clean GaN(10-10), N atom (bonded to 3 H, and to Ga of the surface; donating an H bond to N) of intact adsorbed NH3, coverage 1.01 per nm² by PBEsol ΔSCF on r2SCAN+rVV10 geometries (remark: not checked against measurements) → core-level N 1s binding-energy shift (relative to N bonded to 3 H in gaseous NH3) 0.12 eV
hydroxylated bixbyite In2O3(111), with 3.4 bridging OH per nm², O atom (in C2H3O2; bonded to C, and to In of the surface; one of 2 alike) of the adsorbed product of the step OH* + AcOH → OAc* + H2O, coverage 0.56 per nm² by PBEsol ΔSCF on r2SCAN+rVV10 geometries (remark: the product may have lower forms) → core-level O 1s binding energy (from the vacuum level of the adsorbate-free surface, calibrated to one measured line) 536.18 eV, core-level O 1s binding-energy shift (relative to the substrate's own line) 2.12 eV
amorphous phase of In-Ga-Zn-O with 2:1:3 cation stoichiometry, Zn atom (bonded to 4 O; 3.60 Å from the defect) at an O vacancy (charge +2; the missing O was bonded to 3 In and 1 Zn; nearest metals In at 2.2 Å, Zn at 2.4 Å, In at 2.4 Å, In at 2.5 Å and Zn at 2.8 Å) by r2SCAN (remark: such values missed their lab check; a learned potential made the glass) → quadrupole coupling C_Q of ⁶⁷Zn -15.9 MHz, field-gradient asymmetry η 0.60
SiO2 on fully strained Si0.75Ge0.25(001) (a∥ = a_Si), Si dangling bond (backed by two Si and one Ge, a model of the Pb1 centre) near the interface, 1.0 Å into the Si0.75Ge0.25 from interface 1, total charge 0, reaction: Si-F + H2O → Si-OH + HF by HSE06 (remark: one path at one site in one model; a higher saddle may be missing; not checked against measurements) → forward barrier 1.37 eV, reverse barrier 1.02 eV
hexagonal La2O3 [P-3m1], point defect Sb_La, net spin 0 μB at charge +2 and 1 μB at charge +1, in a metastable form at charge +1 by r2SCAN (remark: one charge is never the lowest (negative U); one vibration describes it poorly; from an extrapolated curve; such barriers missed their lab check, and real ones can be far lower) → classical capture barrier from the configuration-coordinate curves (electron capture at charge +2) 0.01 eV, Marcus capture barrier (electron capture at charge +2) 0.01 eV
O-precovered Ru(0001) (9.8 O per nm²) with adsorbed CH3OH, 1.02 nm² cell by rev-vdW-DF2 (remark: this method missed its lab check on clean surfaces) → adsorption energy (negative if bound) -1.18 eV, change in adsorption energy from the clean surface (positive if weaker) -0.42 eV
cuprite (Cu2O), S hopping between interstitial positions, path: the lowest for long-range travel, charge 0 by r2SCAN (remark: an unconfirmed saddle; not checked against measurements) → migration barrier 0.84 eV
w-AlN, (Si_Al + Y_Al) complex, in its lowest form at each charge by HSE06 (remark: not checked against measurements) → transition level above the valence band top at a hydrostatic volume change of -1.5% (0/-1) 5.432 eV, transition level above the valence band top at a hydrostatic volume change of +1.5% (0/-1) 5.304 eV, transition level above the valence band top at -2% biaxial strain in the (001) plane (0/-1) 5.611 eV, transition level above the valence band top at -1% strain under uniaxial stress along [100] in the most favourable orientation (0/-1) 5.401 eV, transition level above the valence band top at +1% strain under uniaxial stress along [100] in the most favourable orientation (0/-1) 5.294 eV
W(110)-(2×1)-O (θ = 1/2, 3-fold hollow sites), O atom (in ClMoO2; bonded to Mo, and to W of the surface) of reacted MoO2Cl2 (split into ClMoO2 (on W) and Cl (on W)), coverage 0.88 per nm² by r2SCAN ΔSCF on r2SCAN+rVV10 geometries (remark: its lab check passed, but had no case like this; other products may be lower) → core-level O 1s binding energy (from the Fermi level, calibrated to one measured line) 530.38 eV
anatase TiO2:Sb (I41/amd) with Sb_Ti on 1.56% of Ti sites, 4.6×10²⁰ cm⁻³, periodic array of neutral dopants, at the undoped r2SCAN lattice, no spin-orbit coupling by LAK on r2SCAN geometries (remark: not checked against measurements) → theoretical band gap of the undoped host 2.740 eV
alpha-Al2O3, (C_O + Ca_Al) complex, charge -1, spin 1, about C1 symmetry, nucleus: Al with 5 O at 1.86 to 2.01 Å and 1 C at 1.94 Å, 1.94 Å from the atom with the most spin by r2SCAN on HSE06 geometries → quadrupole coupling eQVzz/h of ²⁷Al -9.66 MHz, net spin on the atom (in its Voronoi cell) 0.047 electrons
rutile-phase TiO2 with 4 substitutional Te on the Ti sublattice per 8-formula-unit supercell, one quasi-random cell, stress-free, space group P1, the ideal rutile cell's axes a ≤ b by r2SCAN+rVV10 (remark: this method missed its lab check; functionals give different forms of the rutile cell; the cell is polar, so this may be a frozen ferroelectric's response; undoped rutile TiO2 comes out much too soft) → soft-mode share of the ionic permittivity along b 0.13